Calculated properties

Task: estimate the r²SCAN result for RaN2 [C2/c] (+0.75% biaxial strain in the (010) plane).
Answer: electronic DOS in a window of about ±0.2 eV centered on the Fermi energy 0.589 states/eV per atom, energy difference ΔE with respect to the unstrained lattice 0.445 meV/atom and average of the two in-plane principal stresses (tension taken as positive) 0.616 GPa

Task: estimate the r²SCAN result for monoclinic Ta4HfC3N [Cm] (ε_[100] = -0.5%, uniaxial).
Answer: electronic DOS in a window of about ±0.2 eV centered on the Fermi energy 0.408 states/eV per atom, energy difference ΔE with respect to the unstrained lattice 0.411 meV/atom and tension-positive uniaxial stress -1.939 GPa

Task: estimate the MS-PBEl result for Hf2TiTe6 [C2/m].
Answer: electronic DOS in a window of about ±0.2 eV centered on the Fermi energy 0.299 states/eV per atom

Q: What does r²SCAN give for orthorhombic PbZr3C [Cmcm] ((010) biaxial strain, ε = +0.8%)?
A: The electronic DOS in a window of about ±0.2 eV centered on the Fermi energy is 0.478 states/eV per atom, the energy difference ΔE with respect to the unstrained lattice is 1.435 meV/atom and the average of the two in-plane principal stresses (tension taken as positive) is 1.415 GPa.

Q: What does TASK give for ScHfCoNi [F-43m] (+2.25% shear strain between [001] and [110])?
A: The electronic DOS in a window of about ±0.2 eV centered on the Fermi energy is 0.712 states/eV per atom and the average Fermi velocity is 4.726 10⁵ m/s.

Task: estimate the TASK result for orthorhombic SnPbSe3 [Amm2] (remark: doubtful: the cells may differ in a second way, such as a distortion that only some of them made, so their differences needn't come from the stated change).
Answer: electronic DOS in a window of about ±0.2 eV centered on the Fermi energy 0.164 states/eV per atom

Task: estimate the AM05 result for monoclinic Pt5Ru [C2/m] (pressure: 16 GPa).
Answer: electronic DOS in a window of about ±0.2 eV centered on the Fermi energy 1.379 states/eV per atom

Task: estimate the GGA-PBEsol result for tetragonal WKCs2BrCl5 [I4mm].
Answer: electronic DOS in a window of about ±0.2 eV centered on the Fermi energy 1.298 states/eV per atom

Q: What does HSE give for cubic InNi4Gd [F-43m] (remark: doubtful)?
A: The electronic DOS in a window of about ±0.2 eV centered on the Fermi energy is 0.458 states/eV per atom, the near-E_F spin polarization is 9.51 % and the largest single-site spin moment (m_max) is 7.123 μ_B.

Task: estimate the HISS+SOC result for cubic RhIrW6 [Pm-3].
Answer: electronic DOS in a window of about ±0.2 eV centered on the Fermi energy 0.641 states/eV per atom

Task: estimate the optB88-vdW result for AlGa4NSb4 [R3m].
Answer: electronic DOS in a window of about ±0.2 eV centered on the Fermi energy 0.125 states/eV per atom

Q: What does GGA-PBEsol give for trigonal WTiNb2C4 [P3m1]?
A: The electronic DOS in a window of about ±0.2 eV centered on the Fermi energy is 0.550 states/eV per atom.

Q: What does r2SCAN-L give for Hf2Ta3As4 [Cm]?
A: The electronic DOS in a window of about ±0.2 eV centered on the Fermi energy is 0.443 states/eV per atom.

Q: What does DFT-LDA give for NiAu3In [I4mm] (at 20 GPa)?
A: The electronic DOS in a window of about ±0.2 eV centered on the Fermi energy is 0.470 states/eV per atom.

Task: estimate the WC result for Sc2SbS [R-3m].
Answer: electronic DOS in a window of about ±0.2 eV centered on the Fermi energy 0.490 states/eV per atom and average Fermi velocity 4.535 10⁵ m/s

Task: estimate the N12 result for hexagonal SnTi2 [P63/mmc] ((10-10)-plane biaxial strain: +2.4%, cell clamped out of plane).
Answer: electronic DOS in a window of about ±0.2 eV centered on the Fermi energy 0.726 states/eV per atom, energy difference ΔE with respect to the unstrained lattice 16.23 meV/atom and average of the two in-plane principal stresses (tension taken as positive) 6.248 GPa

Q: What does HSEsol give for orthorhombic Nb6TaZr [Amm2]?
A: The electronic DOS in a window of about ±0.2 eV centered on the Fermi energy is 1.099 states/eV per atom.

Task: estimate the SCAN result for FeCoNi4Zn2C2 [I4/mmm].
Answer: electronic DOS in a window of about ±0.2 eV centered on the Fermi energy 0.499 states/eV per atom

Task: estimate the MS-B86bl result for trigonal ZrHf3Si2Te2 [P3m1].
Answer: electronic DOS in a window of about ±0.2 eV centered on the Fermi energy 0.243 states/eV per atom

Task: estimate the GGA-PBEsol result for rhombohedral MoSi4C5 [R3m].
Answer: electronic DOS in a window of about ±0.2 eV centered on the Fermi energy 0.137 states/eV per atom

Q: What does r2SCAN-L give for monoclinic AgAu6Nb [C2/m]?
A: The electronic DOS in a window of about ±0.2 eV centered on the Fermi energy is 0.463 states/eV per atom.

Task: estimate the HSE result for tetragonal ordered BaMg0.75Zn0.25 [P4/mmm] ((001) biaxial strain, ε = -1.2%).
Answer: electronic DOS in a window of about ±0.2 eV centered on the Fermi energy 0.795 states/eV per atom, energy difference ΔE with respect to the unstrained lattice 1.433 meV/atom and average of the two in-plane principal stresses (tension taken as positive) -0.279 GPa

Task: estimate the r²SCAN result for tetragonal VSr2Se4 [I4/mmm].
Answer: electronic DOS in a window of about ±0.2 eV centered on the Fermi energy 0.383 states/eV per atom, near-E_F spin polarization 81.89 % and largest single-site spin moment (m_max) 1.446 μ_B

Task: estimate the r2SCAN+SOC result for tetragonal Ga6NiSr [P4/mmm].
Answer: electronic DOS in a window of about ±0.2 eV centered on the Fermi energy 0.251 states/eV per atom